Simulation summary

SOGGA11 predicts that tin at the iron position (Sn(Fe)) (next to 8 Fe) in D03 Fe3Si (1 out of 24) (remark: doubtful: it includes the strain energy of another functional's geometry) has a substitution energy of 1.81 eV.
optPBE-vdW gives tin at the tantalum position (Sn(Ta)) in TaSi2 [P3212] (1 out of 9) (remark: doubtful: it includes the strain energy of another functional's geometry) a substitution energy of 5.06 eV.
r2SCAN meta-GGA predicts that copper at the manganese position (Cu(Mn)) in MnFeCo3Ni3 [Pmmm] (1 out of 4) (remark: doubtful: the cells may differ in a second way, such as a distortion that only some of them made, so their differences needn't come from the stated change) has a substitution energy of 0.86 eV.
TM predicts that Rh substituting for Au in B11 TiAu [P4/nmm] (1 in 16) (remark: doubtful: it includes the strain energy of another functional's geometry) has a substitution energy of -0.07 eV.
r2SCAN+SOC predicts that Zn substituting for Pt in Pt2Al3 [P-3m1] (1 in 18) (remark: doubtful: it includes the strain energy of another functional's geometry) has a substitution energy of 2.48 eV.
DFT (PBEsol) predicts that ruthenium at the palladium position (Ru(Pd)) in CsCl-type PdIn (1 out of 16) has a substitution energy of 1.16 eV.
DFT (PBEsol) predicts that Ge substituting for Sb in Sr3BSbO3 [P63/mmc] (1 in 6) has a substitution energy of 2.27 eV.
DFT (PBEsol) predicts that cobalt at the molybdenum position (Co(Mo)) in A15 Mo3Si (1 out of 24) has a substitution energy of 1.10 eV.